- a-InGaZnO4 (low density, 5.24 g/cc), In atom (bonded to 6 O; 3.36 Å from the defect) (the lower in coupling of 2 such) at an O vacancy holding two H (charge 0; as two H on metals; the missing O was bonded to 2 Ga and 1 Zn; nearest metals Ga at 1.9 Å, Zn at 2.1 Å, Ga at 2.2 Å, In at 3.4 Å and Ga at 3.7 Å): LAK on r2SCAN geometries (remark: such values missed their lab check, which had only other elements; a learned potential made the glass) quadrupole coupling constant C_Q of ¹¹⁵In -273 MHz
- O at the coincidence interface of Cu(111) with Ta-terminated WC-type TaN(0001), substituting for Cu 0.2 Å from the interface plane, towards the TaN, one solute atom per 0.66 nm², matched at 4:3 surface cells, rotated by 30°, TaN strained by -0.6% and -0.6%: DFT-r2SCAN (remark: not checked against measurements; an idealized interface, with no sites tried inside the TaN; the solute relaxes over 1 Å off that site) segregation energy relative to an interstitial site in bulk Cu (negative = favorable segregation) -1.63 eV
- AlSc (space group Pm-3m): PBEsol + defect scattering theory (remark: not checked against measurements; this defect holds the excess only above a site fraction of about 1e-03 at 400 °C; may not be converged with the cell's size) dilute-limit residual resistivity increase per at.% of excess Al, off-stoichiometry accommodated by Al antisites on the Sc sublattice 7.58 uOhm cm
- the reaction TiCl4* + H* → TiCl3* + HCl* on Al-terminated γ-TiAl(110): r2SCAN+rVV10//rev-vdW-DF2 (remark: this method puts whole depositions too far uphill; the energy of spin polarization is rev-vdW-DF2's; the slab's lower magnetic state isn't used) ΔrE for separately adsorbed species 2.31 eV